According to r2SCAN meta-GGA, a (010)-oriented surface of BaAg2SiTe4 (I222) has a r2SCAN E_ads(CH4, molecular) of -0.15 eV.
At the r2SCAN meta-GGA level, a (210)-oriented surface of NbPtGe (Pnma) shows a r2SCAN E_ads(CH4, molecular) of -0.24 eV.
At the r2SCAN meta-GGA level, a (211)-oriented surface of Y2Rh (I4/mcm) shows a r2SCAN E_ads(CH4, molecular) of -0.17 eV.
At the r2SCAN meta-GGA level, a (001)-oriented surface of ErAgTe2 (P-421m) shows a r2SCAN E_ads(CH4, molecular) of -0.19 eV.
According to r2SCAN meta-GGA, a (110)-oriented surface of NiV2Te2O10 (P-1) has a r2SCAN E_ads(CH4, molecular) of -0.10 eV.
At the r2SCAN meta-GGA level, a (110)-oriented surface of Ta2Ni5 (Ibam) shows a r2SCAN E_ads(CH4, molecular) of -0.13 eV.
At the r2SCAN meta-GGA level, a (110)-oriented surface of Hf3Ni3Sb4 (I-43d) shows a r2SCAN E_ads(CH4, molecular) of -0.26 eV.
At the r2SCAN meta-GGA level, a (0001)-oriented surface of Cs5AuBi2 (R-3m) shows a r2SCAN E_ads(CH4, molecular) of -0.10 eV.
At the r2SCAN meta-GGA level, a (211)-oriented surface of HfZr2Si2 (P4/mbm) shows a r2SCAN E_ads(CH4, molecular) of -0.49 eV.
At the r2SCAN meta-GGA level, a (110)-oriented surface of Nd3Au3Sb4 (I-43d) shows a r2SCAN E_ads(CH4, molecular) of -0.27 eV.
According to r2SCAN meta-GGA, the (0001) surface of In2S3 (R-3c) has a r2SCAN E_ads(CH4, molecular) of -0.07 eV.
According to r2SCAN meta-GGA, a (010)-oriented surface of NiFeS4 (P21/c) has a r2SCAN E_ads(CH4, molecular) of -0.09 eV.
At the r2SCAN meta-GGA level, a (211)-oriented surface of Y4As3 (I-43d) shows a r2SCAN E_ads(CH4, molecular) of -0.23 eV.
At the r2SCAN meta-GGA level, a (110)-oriented surface of Ni2CrS4 (Imma) shows a r2SCAN E_ads(CH4, molecular) of -0.10 eV.
At the r2SCAN meta-GGA level, the (101) surface of Pt3Ge (I4/mcm) shows a r2SCAN E_ads(CH4, molecular) of -0.08 eV.
According to r2SCAN meta-GGA, a (110)-oriented surface of chalcopyrite MgGeAs2 has a r2SCAN E_ads(CH4, molecular) of -0.14 eV.
At the r2SCAN meta-GGA level, a (01-12)-oriented surface of ordered Hf0.2Zr0.8N (R-3m) shows a r2SCAN E_ads(CH4, molecular) of -0.20 eV.
At the r2SCAN meta-GGA level, the (111) surface of Nb3Ni (Pm-3n) shows a r2SCAN E_ads(CH4, molecular) of -0.26 eV.
According to r2SCAN meta-GGA, a (001)-oriented surface of Y2Ir (Pnma) has a r2SCAN E_ads(CH4, molecular) of -0.15 eV.
According to r2SCAN meta-GGA, a (10-1)-oriented surface of Hf2NiGe (P21/m) has a r2SCAN E_ads(CH4, molecular) of -0.21 eV.
According to r2SCAN meta-GGA, the (001) surface of Ti5Rh (P4/mmm) has a r2SCAN E_ads(CH4, molecular) of -0.12 eV.
At the r2SCAN meta-GGA level, a (30-32)-oriented surface of Zr3Cu3Sn3H2 (P-62m) shows a r2SCAN E_ads(CH4, molecular) of -0.31 eV.
At the r2SCAN meta-GGA level, a (201)-oriented surface of Sc8Ni2Ru (C2/m) shows a r2SCAN E_ads(CH4, molecular) of -0.18 eV.
At the r2SCAN meta-GGA level, a (20-1)-oriented surface of Ta5Ni (C2/m) shows a r2SCAN E_ads(CH4, molecular) of -0.12 eV.
At the r2SCAN meta-GGA level, a (102)-oriented surface of tetragonal chalcocite (Cu2S) shows a r2SCAN E_ads(CH4, molecular) of -0.07 eV.
According to r2SCAN meta-GGA, a (10-12)-oriented surface of SrCuP (P63/mmc) has a r2SCAN E_ads(CH4, molecular) of -0.16 eV.
At the r2SCAN meta-GGA level, a (100)-oriented surface of Bi5AlGeO12 (C2) shows a r2SCAN E_ads(CH4, molecular) of -0.13 eV.
At the r2SCAN meta-GGA level, the (001) surface of Cu2HgGeSe3S (Cm) shows a r2SCAN E_ads(CH4, molecular) of -0.07 eV.
At the r2SCAN meta-GGA level, a (001)-oriented surface of HfVAs (I4/mmm) shows a r2SCAN E_ads(CH4, molecular) of -0.19 eV.
According to r2SCAN meta-GGA, a (010)-oriented surface of CsGaS2-mC16 has a r2SCAN E_ads(CH4, molecular) of -0.08 eV.
According to r2SCAN meta-GGA, a (103)-oriented surface of KCuSn3 (I4mm) has a r2SCAN E_ads(CH4, molecular) of -0.14 eV.
At the r2SCAN meta-GGA level, a (131)-oriented surface of C49-TiSi2 shows a r2SCAN E_ads(CH4, molecular) of -0.15 eV.